First-principles data

Ta3Nb7 (space group C2/m)
functional: r2SCAN, from the optical spectrum
Drude plasma frequency: 7.59 eV

Y<sub>4</sub>Ni<sub>3</sub>Al (space group Pmm2, orthorhombic)
functional: r2SCAN, from the optical spectrum
Drude plasma frequency: 2.89 eV

Sc<sub>2</sub>TiN<sub>3</sub> (space group I4/mmm, tetragonal)
functional: r2SCAN+rVV10, from the optical spectrum
Drude plasma frequency: 5.03 eV

Sr<sub>3</sub>Pt<sub>3</sub>Si (space group C2/m, monoclinic)
functional: r2SCAN, from the optical spectrum
Drude plasma frequency: 2.47 eV

YGe<sub>3</sub> (space group Cmcm, orthorhombic), wavelength: 633, thickness: 10
functional: PBEsol, from the optical spectrum
Drude plasma frequency: 5.22 eV

AlB2-type YSi<sub>2</sub>
functional: r2SCAN, from the optical spectrum
Drude plasma frequency: 7.05 eV

Sc<sub>3</sub>IrZn<sub>2</sub> (space group P-3m1, trigonal)
functional: r2SCAN, from the optical spectrum
Drude plasma frequency: 2.98 eV

Y<sub>3</sub>Al (space group P6<sub>3</sub>/mmc, hexagonal)
functional: r2SCAN, from the optical spectrum
Drude plasma frequency: 2.62 eV

D022 HfAl3 (space group I4/mmm), wavelength: 633, thickness: 10
functional: r2SCAN, from the optical spectrum
Drude plasma frequency: 5.01 eV

Pr2WC2 (space group P42/mnm)
functional: r2SCAN, from the optical spectrum
Drude plasma frequency: 2.38 eV

RhPtZn<sub>3</sub>Sn<sub>2</sub> (space group P6<sub>3</sub>/mmc, hexagonal)
functional: r2SCAN, from the optical spectrum
Drude plasma frequency: 5.51 eV

Zr<sub>2</sub>Fe<sub>3</sub>Ge (space group P6<sub>3</sub>/mmc, hexagonal)
functional: r2SCAN, from the optical spectrum
Drude plasma frequency: 2.71 eV

ZrTi2Bi (space group Cmcm)
functional: r2SCAN+rVV10, from the optical spectrum
Drude plasma frequency: 2.99 eV

Sr<sub>4</sub>Ta<sub>25</sub>O<sub>40</sub> (space group P2/m, monoclinic)
functional: r2SCAN, from the optical spectrum
Drude plasma frequency: 2.01 eV

Ti4CoSb2 (space group I4/mcm)
functional: r2SCAN+rVV10, from the optical spectrum
Drude plasma frequency: 1.54 eV

C36 Laves phase MgNi<sub>2</sub>
functional: r2SCAN, from the optical spectrum
Drude plasma frequency: 3.48 eV